Calculated properties

| Compound | Space group | Case | Functional | Remark | Result | lab value |
|---|---|---|---|---|---|---|
| Nb3Co2Cu2 | #139 | at a pressure of 3 GPa | PBEsol | doubtful: two programs disagree under PBEsol | electronic DOS in a window of about ±0.2 eV centered on the Fermi energy 0.816 states/eV per atom; maximum local spin moment 0.605 μ_B | - |
| Ru3Si | #225 | - | HSE06 | - | average volume per atom 13.5 Å^3/atom | - |
| Tl2CdSiS4 | #121 | - | PBEsol | - | Debye temperature ΘD from the average sound velocity 167.7 K | - |
| Co2B | P63/mmc | - | LDA | - | magnetization M 0.34 μB per atom | Co2B (I4/mcm): saturation moment per atom 0.507 μB (printed per 3d atom) |
| BaSrTl2I6 | #146 | +4.5% [0001] uniaxial strain | PBE0 | - | computed E_gap 4.80 eV | - |
| C4H8N2O2Se | P-1 | +1% biaxial strain in the (010) plane, other dimensions held | r2SCAN+D3(BJ)-ATM | doubtful: the cell may not be fully relaxed | mh* (harmonic average over directions) 4.177 m_0 | - |
| Ag3RhCo6 | P3m1 | - | MACE-MPA-0 (machine-learned potential) | - | single-crystal elastic constant C44 40.56 GPa; Voigt-Reuss-Hill Poisson ratio ν_VRH 0.328; vL (polycrystal) 4.916 km/s; transverse sound velocity vt of the polycrystalline aggregate 2.488 km/s; Debye temperature ΘD from the average sound velocity 348.0 K | - |
| YP5 | #11 | - | HSE06 | - | computed min. direct gap 1.377 eV | - |
| HfGeW2Si2 | Amm2 | - | PBEsol | - | average volume per atom 15.3 Å^3/atom | - |
| Al3SbAs2 | P-3m1 | P3m1 order with 33% unlike pairs | SevenNet-0 (machine-learned potential) | - | average volume per atom 20.3 Å^3/atom | - |
| BaAg2TiSSe3 | #8 | - | HSE06 | - | computed E_gap 1.20 eV | - |
| Nb15Co | #65 | +1.6% [010] uniaxial strain | PBEsol | - | electronic DOS in a window of about ±0.4 eV centered on the Fermi energy 1.151 states/eV per atom; energy relative to the unstrained structure 1.483 meV/atom; σ (uniaxial, tension positive) 1.754 GPa | - |
| V3WC4 | #123 | - | GFN1-xTB (tight binding) | without LO-TO splitting | highest optical phonon frequency at Γ 804 cm-1 | - |
| GeRuSi | Pnma | - | PET-OMat-S (machine-learned potential) | - | shear modulus (VRH average) 80.11 GPa; E_Hill 204.5 GPa; Voigt-Reuss-Hill Poisson ratio ν_VRH 0.276; vL (polycrystal) 5.908 km/s; transverse sound velocity vt of the polycrystalline aggregate 3.285 km/s; Debye temperature ΘD from the average sound velocity 441.2 K | - |
| Mn4FePtCo4 | #99 | - | AM05 | - | magnetization M 1.98 μB per atom | - |
| TiSnS2Se2 | #8 | -2.4% [010] uniaxial strain | rVV10 | - | electronic DOS in a window of about ±0.2 eV centered on the Fermi energy 0.199 states/eV per atom; energy relative to the unstrained structure 4.202 meV/atom; σ (uniaxial, tension positive) -2.413 GPa | - |
| BaSr2Mg3O6 | C2 | +3% shear strain between [100] and [010] | HSE12s | - | computed E_gap 4.87 eV | - |
| InAl3As2Sb2 | #156 | - | HSE06 | - | computed min. direct gap 0.388 eV | - |
| C6H3F3 | #15 | at a pressure of 3 GPa | r2SCAN+D4 | - | computed min. direct gap 4.618 eV | - |
| Mg3Hg4Se2Te5 | #160 | -1.6% [0001] uniaxial strain | HSE06 | - | mean strain normal to the load axis 0.429 % | - |
| V3Hf2Ta3C8 | #10 | - | MACE-MPA-0 (machine-learned potential) | - | average volume per atom 10.7 Å^3/atom | - |
| ordered Mg0.5Cd0.5Se | #156 | - | PBEsol+D3(BJ) | - | relative energy E_rel (reference: P-6m2 structure) -52.81 meV/atom | - |
| VOBr3 | Aem2 | - | rev-vdW-DF2 | - | formation energy per atom -1.39 eV per atom | - |
| C4Cl3CoO4Pb | R3 | - | HISS | - | computed min. direct gap 4.219 eV; mh* (harmonic average over directions) 4.428 m_0 | - |